MACE-MPA-0 (machine-learned potential) gives YPd6Ga in P4/mmm a C44 of 61.43 GPa, a Hill-averaged Poisson ratio of 0.345, a longitudinal wave velocity of the polycrystalline aggregate of 4.409 km/s, a polycrystalline shear wave velocity of 2.144 km/s and a Debye temperature from elastic constants of 281.0 K.
SevenNet-0 (machine-learned potential) gives hexagonal Zr3Nb3SiAs2 in P-62m a C44 of 31.57 GPa, a Hill-averaged Poisson ratio of 0.403, a longitudinal wave velocity of the polycrystalline aggregate of 4.952 km/s, a polycrystalline shear wave velocity of 1.998 km/s and a Debye temperature from elastic constants of 254.2 K.
PET-OMat-S (machine-learned potential) predicts that trigonal Mn5HgS2Te4 in P3m1 (remark: not the ground state) has a C44 of 10.06 GPa, a Hill-averaged Poisson ratio of 0.364, a longitudinal wave velocity of the polycrystalline aggregate of 3.099 km/s, a polycrystalline shear wave velocity of 1.433 km/s and a Debye temperature from elastic constants of 156.0 K.
PET-MAD-S 1.6 (machine-learned potential) predicts that trigonal InAl5P4Sb2 in P3m1 has a C44 of 30.92 GPa, a Hill-averaged Poisson ratio of 0.284, a HV (empirical estimate) of 5.041 GPa, a longitudinal wave velocity of the polycrystalline aggregate of 5.576 km/s, a polycrystalline shear wave velocity of 3.061 km/s and a Debye temperature from elastic constants of 352.4 K.
PET-OMat-S (machine-learned potential) gives rhombohedral PtHgF6 in R-3 a C44 of 19.46 GPa, a Hill-averaged Poisson ratio of 0.311, a longitudinal wave velocity of the polycrystalline aggregate of 2.403 km/s, a polycrystalline shear wave velocity of 1.259 km/s and a Debye temperature from elastic constants of 168.9 K.
LDA gives cubic HfZn3 in Pm-3m (in the NbZn3 lattice) a C44 of 106.8 GPa, a Hill-averaged Poisson ratio of 0.326, a longitudinal wave velocity of the polycrystalline aggregate of 4.854 km/s, a polycrystalline shear wave velocity of 2.464 km/s and a Debye temperature from elastic constants of 339.6 K.
PET-MAD-S 1.6 (machine-learned potential) predicts that tetragonal Hf4RhZn in P4/mmm has a C44 of 77.88 GPa, a Hill-averaged Poisson ratio of 0.323, a longitudinal wave velocity of the polycrystalline aggregate of 3.777 km/s, a polycrystalline shear wave velocity of 1.930 km/s and a Debye temperature from elastic constants of 240.9 K.
MACE-MPA-0 (machine-learned potential) predicts that rhombohedral Ca3Al2Te6 in R3 has a C44 of 10.63 GPa, a Hill-averaged Poisson ratio of 0.248, a longitudinal wave velocity of the polycrystalline aggregate of 2.848 km/s, a polycrystalline shear wave velocity of 1.649 km/s and a Debye temperature from elastic constants of 161.2 K.
SevenNet-l3i5 (machine-learned potential) predicts that rhombohedral RuCuBi2O6 in R3 (remark: not the ground state) has a C44 of 28.13 GPa, a Hill-averaged Poisson ratio of 0.265, a longitudinal wave velocity of the polycrystalline aggregate of 2.889 km/s, a polycrystalline shear wave velocity of 1.634 km/s and a Debye temperature from elastic constants of 226.3 K.
PBEsol gives trigonal Cd2MgS2Te in P3m1 a C44 of 12.32 GPa, a Hill-averaged Poisson ratio of 0.360, a longitudinal wave velocity of the polycrystalline aggregate of 3.975 km/s, a polycrystalline shear wave velocity of 1.859 km/s and a Debye temperature from elastic constants of 207.5 K.
PET-OMat-S (machine-learned potential) gives Hf2SnSb3 in P-4m2 a C44 of 41.49 GPa, a Hill-averaged Poisson ratio of 0.275, a longitudinal wave velocity of the polycrystalline aggregate of 3.855 km/s, a polycrystalline shear wave velocity of 2.147 km/s and a Debye temperature from elastic constants of 246.0 K.
SevenNet-l3i5 (machine-learned potential) gives rhombohedral CaPdBi2O6 in R3 a C44 of 38.34 GPa, a Hill-averaged Poisson ratio of 0.356, a longitudinal wave velocity of the polycrystalline aggregate of 4.244 km/s, a polycrystalline shear wave velocity of 2.006 km/s and a Debye temperature from elastic constants of 274.2 K.
EAM (force field) predicts that Pt4Cu3 in R3 has a C44 of 45.01 GPa, a Hill-averaged Poisson ratio of 0.383, a longitudinal wave velocity of the polycrystalline aggregate of 4.007 km/s, a polycrystalline shear wave velocity of 1.746 km/s and a Debye temperature from elastic constants of 248.7 K.
PET-OMAD-S+D3(BJ) (machine-learned potential) predicts that tetragonal MgCd4S5 in I-4 has a C44 of 23.75 GPa, a Hill-averaged Poisson ratio of 0.387, a longitudinal wave velocity of the polycrystalline aggregate of 4.347 km/s, a polycrystalline shear wave velocity of 1.866 km/s and a Debye temperature from elastic constants of 219.0 K.
PET-OMat-S (machine-learned potential) gives rhombohedral GaAl4As3Sb2 in R3m a C44 of 29.80 GPa, a Hill-averaged Poisson ratio of 0.255, a HV (empirical estimate) of 5.072 GPa, a longitudinal wave velocity of the polycrystalline aggregate of 4.982 km/s, a polycrystalline shear wave velocity of 2.858 km/s and a Debye temperature from elastic constants of 318.7 K.
PBEsol gives MnHfF6 in R-3 a C44 of 31.43 GPa, a highest spin moment of any atom of 4.370 μ_B, a Hill-averaged Poisson ratio of 0.101, a longitudinal wave velocity of the polycrystalline aggregate of 3.324 km/s, a polycrystalline shear wave velocity of 2.214 km/s and a Debye temperature from elastic constants of 279.6 K.